Simulation summary

compound	symmetry	case	functional	remark	result
CCC on the Al-terminated (110) surface of Al3Ta	-	-	rev-vdW-DF2	-	shortest bond from adsorbate C to surface Al 1.98 Å; shortest bond from adsorbate C to surface Ta 2.39 Å; C-C bond length within the adsorbate 1.32 Å
wurtzite GaN	P63mc	Sb on Ga's site, neutral, 1e20 defects/cm³	r2SCAN + T-matrix and Boltzmann transport	this method missed its lab check	mean phonon-defect scattering rate from the mass change alone (1 THz) 0.027 ns⁻¹; mean phonon-defect scattering rate from the mass change alone (1.5 THz) 0.15 ns⁻¹; mean phonon-defect scattering rate from the mass change alone (2 THz) 0.58 ns⁻¹; mean phonon-defect scattering rate from the mass change alone (3 THz) 5.7 ns⁻¹; mean phonon-defect scattering rate from the mass change alone (4 THz) 45 ns⁻¹; mean phonon-defect scattering rate from the mass change alone (6 THz) 22 ns⁻¹
F-atom loss on electron ionization of gaseous MoF4Cl (products: MoF3Cl⁺ + F + 2 e⁻)	-	-	r2SCAN-D4//ωB97X-D3(BJ)	not checked against measurements	thermochemical threshold energy at 0 K 13.22 eV
bare Mo(110) slab	-	C atom (bonded to 2 H and 2 C) of intact adsorbed EtCOOH, surface coverage 0.89 nm⁻²	PBEsol ΔSCF on r2SCAN+rVV10 geometries	its lab check passed, but had no case like this	core-level C 1s binding energy (from the Fermi level, calibrated to one measured line) 285.24 eV
amorphous In-Zn oxide (In:Zn = 1:3)	-	O atom (neighbours Zn at 1.92 Å (which has 4 O), Zn at 2.04 Å (4 O), Zn at 2.06 Å (5 O), In at 2.20 Å (5 O)), defect-free, quenched sample 3, 1 eV broadening, energy scale calibrated to ZnO's measured peak	LAK with a full core hole on r2SCAN geometries	such values missed their lab check; a learned potential made the glass	onset of the O K-edge absorption (where the cross-section reaches 0.25 Mb) 531.75 eV; centroid of the O K-edge absorption (over 528 to 548 eV) 538.68 eV; peak energy of the O K-edge absorption (1st of 3 peaks) 534.1 eV; peak energy of the O K-edge absorption (2nd of 3 peaks) 541.1 eV; peak energy of the O K-edge absorption (3rd of 3 peaks) 545.4 eV
the reaction Ru(CH3C(O)CHC(CH2)O)(acac)(CO)2* → Ru(acac)(CO)2* + CH3C(O)CHC(CH2)O* on Ru(10-11)	-	acac: acetylacetonate	harmonic transition-state theory on r2SCAN+rVV10//rev-vdW-DF2	the same calculation in rev-vdW-DF2 missed its lab check on barriers; close to its periodic image, so may depend on the cell's size	log10 of the forward rate constant in s⁻¹ (200 °C) 6.8; log10 of the forward rate constant in s⁻¹ (300 °C) 7.6; log10 of the forward rate constant in s⁻¹ (400 °C) 8.2; log10 of the backward rate constant in s⁻¹ (300 °C, per site at unit coverages) -0.5
θ-CuAl2 with Cl substituted on Cu sites at the (101)[010] symmetric tilt grain boundary	-	Γ = 1/0.92 atoms/nm²	DFT (PBEsol)	not checked against measurements; a lower structure of the clean boundary exists	Rice-Wang change in the work of separation per solute atom (negative if embrittling) (solute at its most stable site on either fracture surface) -2.81 eV
surface dissociation step CH3CHCH2* + * → CH3CHCH* + H* on Al/Co-terminated CoAl(110)	-	-	rev-vdW-DF2	-	C-H distance in the transition state (breaking bond) 1.68 Å; magnitude of the transition state's imaginary frequency (rigid slab) 697 cm-1; net Bader charge on the adsorbate in the transition state -0.75 e; zero-point correction to the forward barrier -0.13 eV
borophosphosilicate glass with three B and two P to 14 Si (modelled as Si28B6P4O75)	-	reaction P-O + HF → P-F + H-O of one molecule with one P-O bond, mean over 3 typical bonds	r2SCAN+rVV10	this method missed its lab check on reaction energies; the glass is a bond-switching model	reaction energy (from the free gas and the empty glass, negative if favourable) -0.12 eV
ZrN/Al0.67Sc0.33N/ZrN stack in short circuit ((0001)-oriented wurtzite film, N-terminated (111) electrodes)	-	8 cation layers thick, ordered alloy with minority cations in zigzag chains, rock-salt ZrN strained to match the film, abrupt interfaces, single domain	RPBE on r2SCAN+rVV10 geometries	not checked against measurements; an electrode reconstructed	out-of-plane electric field in the film (negative if it opposes the polarization) -4.2 MV/cm
SiH4 on Si(111) terminated by one CH3 group per surface Si atom	-	molecular adsorption, coverage 0.87 nm⁻²	r2SCAN+rVV10	not checked against measurements	adsorption energy (negative if bound) -0.15 eV
W-substituted HfO2 in the non-polar orthorhombic Pbcn structure with 12.5% dopant and 6.25% compensating vacancies, both on the cation sublattice	-	unstressed, disorder represented by a single Hf26W4O64 quasirandom cell	r2SCAN+rVV10	-	effective coordination number of W 4.9; mean bond length of W 1.874 Å; effective coordination number of Hf 5.7; mean bond length of Hf 2.072 Å; effective coordination number of O 2.6; mean bond length of O 2.032 Å